r2SCAN+rVV10 with HSE06 band edges gives hexagonal MgTe(10-10) on top of orthorhombic RuSb2(010) a valence band offset of MgTe with respect to RuSb2 of -0.927 eV and a conduction band offset of MgTe with respect to RuSb2 of 1.66 eV. r2SCAN+rVV10 predicts that Cmcm Hf3AlN(001) on P63mc GaN(11-20) has a d_min (film–substrate) of 2.06 Å and an interface dipole (ID) of -0.462 eV. r2SCAN+rVV10 predicts that fcc Cu(110)/tetragonal FeNi(100), coincidence cell 3 has an ideal work of separation (W_sep) of 4.86 J/m2, a d_min (film–substrate) of 2.50 Å and a junction contact potential of 0.0732 eV. r2SCAN+rVV10 predicts that P63/mmc Be(0001) on I4/mcm W5Si3(110), fit 2 has an ideal work of separation (W_sep) of 4.23 J/m2, a d_min (film–substrate) of 2.24 Å and a junction contact potential of 0.736 eV. r2SCAN+rVV10 with HSE06 band edges predicts that cubic InP(100) on top of rock-salt NdN(100) (remark: 4f levels left out) has a valence band offset of InP with respect to NdN of -0.0572 eV and a conduction band offset of InP with respect to NdN of 0.829 eV. r2SCAN+rVV10 with HSE06 band edges predicts that cubic ZnGa2O4(110) on top of cubic InP(110) has a valence band offset of ZnGa2O4 with respect to InP of -2.44 eV and a conduction band offset of ZnGa2O4 with respect to InP of 0.602 eV. r2SCAN+rVV10 with HSE06 band edges predicts that cubic ZnS(111)A on top of trigonal MgBr2(0001) has a valence band offset of ZnS with respect to MgBr2 of 0.989 eV and a conduction band offset of ZnS with respect to MgBr2 of -1.07 eV. r2SCAN+rVV10 gives rock-salt LiF(100)/trigonal La2O2S(01-11) an ideal work of separation (W_sep) of 0.394 J/m2, a d_min (film–substrate) of 1.97 Å and an interface dipole (ID) of -0.369 eV. r2SCAN+rVV10 gives perovskite CaSnO3(010)/double perovskite Ca3WO6(001) an ideal work of separation (W_sep) of 3.25 J/m2, a d_min (film–substrate) of 1.98 Å and an interface dipole (ID) of 1.38 eV. r2SCAN+rVV10 gives monoclinic Ga2O3(100)/trigonal Te(10-10) an ideal work of separation (W_sep) of 0.333 J/m2, a d_min (film–substrate) of 3.13 Å and an interface dipole (ID) of -0.0714 eV. r²SCAN predicts that HfB2/CdZnTe2(110) has a specific interface energy γ_i of 1.96 J/m2. r2SCAN+rVV10 gives Fm-3m TiN(100) on Fm-3m NbN(100) an ideal work of separation (W_sep) of 3.48 J/m2, a d_min (film–substrate) of 2.12 Å and a junction contact potential of -0.285 eV.